First-principles data

formula; system; functional; remark; transition level above valence band of monoclinic HfO2 (+2/+1) [eV]
Ge on Hf's site near the interface of monoclinic HfO2(001) on amorphous SiO2; site 0.5 Å inside monoclinic HfO₂, counted from interface 2, coordinated to 7 O; DFT-r2SCAN; "one site in one model; a metastable level in HSE06; includes a wider rearrangement of the stack; involves a charge at which the stack's own anions bond to each other; the same calculation in HSE06 missed its lab check"; 0.75